crystal & symmetry & case & method & remark & relaxed ΔW_sep per H atom (bulk-to-surface E_seg, negative if embrittling) [eV] & relative shift of the relaxed separation work from the pure-crystal value [%] \\
\hline
cubic Al & Fm-3m, #225 & (111) cleavage through a layer of interstitial H, Γ_H = 14.52 nm⁻² (1 per primitive 2D cell), cell charge q = 0, cleaved between atomic planes spaced by 2.30 Å & PBEsol on rescaled r2SCAN geometries & the guests by themselves already part the crystal & -0.39 & -45.8 \\